First-principles data

BaAuBi (space group P63/mmc) was studied in PET-OMAD-S (machine-learned potential), where its energy of formation equals -0.77 eV/atom.